Calculated properties

- Cu (111), bare, SiH2I2 adsorbed on a full inhibitor layer of aniline (bound by aniline → C6H6N* + ½ H2; 5.4 per nm²), in-plane cell area 1.48 nm², pressure of the gas 10 Pa: transition-state theory on optB88-vdW//r2SCAN+rVV10 (remark: not checked against measurements; with estimated vibrations) lg θeq for molecular adsorption at 400 °C, with no reactions considered -10.6
- non-crystalline SiO2 with 4.1 surface OH groups per square nanometer, MoO2Cl2 adsorbed on a full inhibitor layer of aniline (bound by aniline + OH* → C6H6N* + H2O; 3.4 per nm²), in-plane cell area 1.45 nm², pressure of the gas 10 Pa: transition-state theory on ωB97M-V//r2SCAN+rVV10 (remark: not checked against measurements; one patch of a glass that a learned potential made; the slab has a lower form; with estimated vibrations) lg θeq for molecular adsorption at 400 °C, with no reactions considered -8.7
- amorphous Si3N4 with 4.3 NH2 and 4.3 NH per 100 Å² of surface, butylsilane adsorbed, in-plane cell area 1.16 nm², pressure of the gas 10 Pa: transition-state theory on ωB97M-V//r2SCAN+rVV10 (remark: not checked against measurements; one patch of a glass that a learned potential made; the slab has a lower form) lg θeq for molecular adsorption at 250 °C, with no reactions considered -6.6
- bare Ru(0001), tetrakis(ethylmethylamido)hafnium adsorbed on a full inhibitor layer of 3-hexyne (bound by hexyne → C6H9* + ½ H2; 3.2 per nm²), less one molecule per cell,, 1.57 nm² cell, gas at 10 Pa: transition-state theory on optB88-vdW//r2SCAN+rVV10 (remark: not checked against measurements; with estimated vibrations) lg θeq for molecular adsorption at 250 °C, with no reactions considered -8.5
- H–Si(110) (every top-layer Si singly H-terminated), Si2H6 adsorbed, in-plane cell area 1.25 nm², pressure of the gas 10 Pa: transition-state theory on ωB97M-V//r2SCAN+rVV10 (remark: not checked against measurements) lg θeq for molecular adsorption at 250 °C, with no reactions considered -8.5
- W (110), bare, HfCl4 adsorbed on a full inhibitor layer of hexanethiol (bound by HexSH → C6H13S* + ½ H2; 6.1 per nm²), in-plane cell area 1.48 nm², pressure of the gas 10 Pa: transition-state theory on r2SCAN+rVV10 (remark: not checked against measurements; with estimated vibrations) lg θeq for molecular adsorption at 250 °C, with no reactions considered -10.8
- non-crystalline Al2O3 with 7.2 surface OH groups per square nanometer, trimethylgallium adsorbed, in-plane cell area 1.11 nm², pressure of the gas 10 Pa: transition-state theory on rev-vdW-DF2//r2SCAN+rVV10 (remark: not checked against measurements; includes a surface proton's move; one patch of a glass that a learned potential made; the slab has a lower form) lg θeq for molecular adsorption at 250 °C, with no reactions considered -4.9
- amorphous HfO2 with 6.7 OH per nm², H2 adsorbed on a full inhibitor layer of trimethoxy(propyl)silane (bound by Si(nPr)(OMe)3 + H* → SiC5H13O2* + CH4O; 2.5 per nm²), 1.19 nm² cell, gas at 10 Pa: transition-state theory on r2SCAN+rVV10 (remark: this method missed its lab check on layers' densities and losses; one patch of a glass that a learned potential made; the reference surface relaxed to a lower form) lg θeq for molecular adsorption at 250 °C, with no reactions considered -6.8
- Pt (111), bare, dichlorobis(cyclopentadienyl)hafnium adsorbed, in-plane cell area 1.07 nm², pressure of the gas 10 Pa: transition-state theory on r2SCAN+rVV10 (remark: a lower, reacted state exists; its electronic state is in doubt) lg θeq for molecular adsorption at 250 °C, with no reactions considered 0.0
- amorphous TiO2 with 4.1 OH per nm², Hf(NO3)4 adsorbed, 1.46 nm² cell, gas at 10 Pa: transition-state theory on r2SCAN+rVV10 (remark: not checked against measurements; one patch of a glass that a learned potential made) lg θeq for molecular adsorption at 250 °C, with no reactions considered -0.2
- bare TiN(100), trichloro(cyclopentadienyl)hafnium adsorbed, 1.16 nm² cell, gas at 10 Pa: transition-state theory on r2SCAN+rVV10 (remark: not checked against measurements) lg θeq for molecular adsorption at 250 °C, with no reactions considered 0.0